{"compound": "rutile GeO2", "space_group": "P4_2/mnm", "system": "germanium monovacancy (V(Ge)), charge -2, spin 1, about Ci symmetry, nucleus: Ge with 6 O at 1.87 to 1.94 Å, 3.27 Å from the atom with the most spin, mean of 2 alike", "method": "HSE06", "remark": "the isotropic part lacks core polarization", "⁷³Ge Fermi contact hyperfine interaction [MHz]": 0.68, "⁷³Ge dipolar hyperfine constant T (A∥ = a_iso + 2T) [MHz]": -0.04}
{"compound": "AlN", "space_group": "P6_3mc", "system": "ordered substitutional alloy with Mn occupying 1/8 of the Al sites, hexagonal wurtzite, P3m1-symmetric Al7MnN8 cell with no net charge, stretched along [0001], free of lateral and shear stress", "method": "RPBE", "true tensile stress σ at ε = 1% [GPa]": 2.48, "true tensile stress σ at ε = 2.5% [GPa]": 6.29, "true tensile stress σ at ε = 5% [GPa]": 12.1, "true tensile stress σ at ε = 7.5% [GPa]": 18.3, "true tensile stress σ at ε = 10% [GPa]": 24.7, "true tensile stress σ at ε = 12.5% [GPa]": 29.7}
{"compound": "TiN(111), with a full layer of O in the places of the next N, and H on one O in three", "system": "reaction O-H* + MoCp2H2 → O-MoH(C5H5)2* + H2 (MoCp2H2 = bis(cyclopentadienyl)dihydridomolybdenum), 0.93 nm² cell", "method": "RPBE//r²SCAN+rVV10", "remark": "r2SCAN+rVV10 missed its lab check on barriers; from a constrained structure, not a true saddle", "reaction barrier from the adsorbed state [eV]": 1.76, "transition-state energy relative to the separated reactants [eV]": 1.82}
{"compound": "C3H3O4 monoanion in an aqueous medium", "system": "singlet, closed by a hydrogen bond from an acidic OH to another of its oxygens, protonated at carboxyl O; ligand, in any protonation state: malonate", "method": "ωB97M-V/SMD//B3LYP-D4 with 12 explicit outer waters", "remark": "a structure keeps a stray imaginary mode", "mean net charge of the outer water shell from IAO population analysis [e]": -0.34}
{"compound": "reaction in which aqueous F⁻ cleaves the Si-Cl bond of SiCl(OH)2-Cl", "system": "associative attack at 1 molar etchant, with 3 more water molecules included explicitly", "method": "ωB97M-V/SMD//B3LYP-D4", "remark": "this method missed its lab check", "gas-phase electronic energy term in the Gibbs free energy barrier ΔG‡ at 25 °C [kJ/mol]": -144.8, "continuum solvation correction ΔΔG_solv to the free-energy barrier at 25 °C [kJ/mol]": 96.7, "zero-point energy contribution to the Gibbs free energy of activation at 25 °C [kJ/mol]": 15.1, "thermal enthalpy correction to ΔG‡ (excluding ZPE) at 25 °C [kJ/mol]": -5.2, "contribution of the entropy of activation to ΔG‡ at 25 °C (−TΔS‡) [kJ/mol]": 66.6}
{"compound": "gaseous AlCl3(NH3)", "system": "name: amminetrichloroaluminium", "method": "ωB97M-V without VV10//ωB97X-D3(BJ)", "permanent dipole moment (PDM) [D]": 6.11}
{"compound": "MgO", "system": "hydrogen-hydrogen pair (H(i)–H(i)), charge -1, spin 1/2, about D2h symmetry, nucleus: Mg with 2 H at 1.76 Å and 4 O at 2.03 to 2.14 Å, 1.76 Å from the atom with the most spin, mean of 2 alike", "method": "r²SCAN on HSE06 geometries", "remark": "this charge is never the stable one", "∫(ρ↑ − ρ↓) dV over the atom's Voronoi cell [electrons]": 0.005}
{"compound": "SiClF* → SiCl* + F* on the Si-terminated CoSi2(111) surface", "method": "harmonic transition-state theory on RPBE//rev-vdW-DF2", "log10 of the forward rate constant in s⁻¹ at 200 °C": 2.8, "log10 of the forward rate constant in s⁻¹ at 300 °C": 4.5, "log10 of the forward rate constant in s⁻¹ at 400 °C": 5.8, "common logarithm of the rate constant of the back reaction in s⁻¹ per site, at 300 °C and unit coverages": 4.9}
{"compound": "gas-phase reaction Sn(iBu)4 → SnH(iBu)3 + Me2C=CH2", "method": "PBE0-D3(BJ)", "absolute wavenumber of the transition state's imaginary normal mode [1/cm]": 762, "breaking C-H bond length in the transition state [angstrom]": 1.819, "breaking Sn-C bond length in the transition state [angstrom]": 2.461, "internuclear distance of the partially formed Sn-H bond in the activated complex [angstrom]": 1.947}
{"compound": "missing O atom near the interface of amorphous Al2O3 with amorphous InGaZnO4", "system": "0.2 Å from interface 1 in a-InGaZnO4, coordinated by 1 Al, 1 Ga and 1 Zn", "method": "HSE06", "remark": "one site in one model; one charge is only metastable; the glass itself may hold the carrier; a lower structure may be missing; this method missed its lab check; includes rebonding", "mass-weighted atomic displacement on charge capture or emission, ΔQ (+2/0) [amu^½ Å]": 17.2}
{"compound": "gas-phase electron-impact dissociative ionization SiHCl2Br + e⁻ → Cl⁺ + SiHClBr + 2e⁻", "method": "ωB97M-V//ωB97X-D3(BJ)", "remark": "not checked against measurements", "thermochemical threshold at 0 K [eV]": 17.72}
{"compound": "the gas-phase dissociative ionization e⁻ + CuF(OH) → Cu(OH) + F⁺ + 2 e⁻", "method": "ωB97M-V//ωB97X-D3(BJ)", "remark": "not checked against measurements; the double hybrid and the other functionals disagree", "thermochemical threshold at 0 K [eV]": 21.29}
{"compound": "the Σ37 (610)[001] symmetric tilt grain boundary in bcc Mo", "method": "RPBE", "remark": "not checked against measurements", "W_sep [J/m^2]": 4.28}
{"compound": "antiferrodistortive TiSrO3", "system": "hydrogen-vacancy pair (H(i)–V(Sr)), charge 0, spin 1/2, about C1 symmetry, nucleus: O with 2 Ti at 1.90 to 2.06 Å and 2 Sr at 2.56 to 2.72 Å, 2.66 Å from the atom with the most spin", "method": "HSE06", "remark": "this charge is never the stable one; some of the distortion may be the host's own", "isotropic ¹⁷O HFCC [MHz]": -10.3, "axial component of the ¹⁷O hyperfine tensor, (A∥ − A_iso)/2 [MHz]": -11.6, "¹⁷O quadrupolar coupling constant C_Q [MHz]": -1.88, "EFG asymmetry (V_xx − V_yy)/V_zz": 0.75, "∫(ρ↑ − ρ↓) dV over the atom's Voronoi cell [electrons]": 0.068, "site-projected net spin of s character (PAW sphere) [electrons]": 0.002}
{"compound": "amorphous In-Ga-Zn oxide (In:Ga:Zn = 1:3:2)", "system": "O vacancy (charge +1; the missing O was bonded to 2 In and 1 Ga; nearest metals In at 1.6 Å, In at 2.3 Å, Ga at 2.8 Å, Zn at 3.3 Å and Ga at 3.4 Å)", "method": "HSE06 on r²SCAN geometries", "remark": "not checked against measurements; a learned potential made the glass; this form is never the stable one in HSE06", "RMS field spread σ_B of the whole In, Ga and H EPR hyperfine pattern about its center of gravity [mT]": 467.6, "rms width of the whole ESR spectrum from In, Ga and H hyperfine coupling with the dominant nucleus omitted [mT]": 44.0, "normalized participation ratio of the spin density (~170-atom cell)": 0.030}
{"compound": "AlIr", "space_group": "Pm-3m", "system": "H(i) migration", "method": "r²SCAN+rVV10 on rescaled r²SCAN geometries", "remark": "not checked against measurements; the real crystal is probably full of vacancies, unlike this ideal one", "migration energy for three-dimensional diffusion excluding zero-point energy [eV]": 0.62, "activation energy for three-dimensional migration including r2SCAN zero-point energy [eV]": 0.63}